Calculated properties

compound	symmetry	system	method	remark	result
Fe$_{2}$AsI	-	two-dimensional crystal	rVV10	-	net magnetic moment 1.27 μB/atom
orthorhombic W$_{2}$TiIrO$_{8}$	Cmm2	-	r²SCAN	-	density of states within about 0.4 eV of the Fermi level 0.334 states/eV per atom
Hf4CN3	R-3m	-	PBEsol	-	volume 11.6 Å³/atom
full-Heusler CrCo$_{2}$Ge	-	at 8 GPa	CHGNet 0.3.0 (machine-learned potential)	-	volume 11.4 Å³/atom
orthorhombic In$_{2}$AlGaP$_{3}$As	Pmm2	at 3 GPa	r²SCAN	-	volume 22.7 Å³/atom
trigonal Mo$_{2}$SeTe$_{3}$	P3m1	+1.5% (0001) biaxial strain	HSE06	-	theoretical band gap 0.78 eV
orthorhombic CsMnAsO$_{4}$	Pnma	-	r²SCAN	-	net magnetic moment 0.00 μB/atom
Pb3WS6	Fm-3m	-	PET-MAD-S 1.6 (machine-learned potential)	-	volume 25.9 Å³/atom
monoclinic Co$_{5}$Ge$_{2}$Si$_{3}$	C2/m	+1.5% (001) biaxial strain	PBEsol	-	net magnetic moment 0.18 μB/atom
monoclinic Li$_{4}$SbTaO$_{6}$	C2	-	PBE	-	lattice constant a 5.473 Å; lattice constant b 9.709 Å; lattice constant c 5.219 Å; density 5.379 g/cm³; mean distance to the nearest neighbour 2.071 Å; β of the conventional cell 108.3 °
TiVO4	Cmmm	on the lattice of TiNbO4	LDA	-	net magnetic moment 0.17 μB/atom
monoclinic ZrTiO$_{4}$	Cm	+1.2% (010) biaxial strain	PBEsol	-	longest distance from Ti to its first shell of neighbours 2.259 Å; strain normal to the (010) plane -0.943 %
Li2InAl	Fm-3m	on the lattice of Li2AgAl	PET-MAD-S 1.6 (machine-learned potential)	-	shear modulus (Hill average) 34.16 GPa; Young's modulus (Hill average) 85.81 GPa; elastic constant C11 71.82 GPa; elastic constant C12 51.98 GPa; elastic constant C44 72.94 GPa; Poisson's ratio (Hill average) 0.256
La2ScAlO6	I4/m	-	PET-OMat-S (machine-learned potential)	without LO-TO splitting	highest zone-center phonon frequency 718 cm-1
tetragonal Ca$_{2}$MoFeSi$_{2}$	P$\bar{4}$m2	-	SevenNet-0 (machine-learned potential)	-	shear modulus (Hill average) 27.12 GPa; Young's modulus (Hill average) 67.23 GPa; elastic constant C11 104.5 GPa; elastic constant C12 60.15 GPa; elastic constant C13 29.72 GPa; elastic constant C33 32.74 GPa
orthorhombic HfTa$_{2}$ZrSi$_{4}$	Pmm2	+2% (001) biaxial strain	SCAN	-	density of states within about 0.2 eV of the Fermi level 0.386 states/eV per atom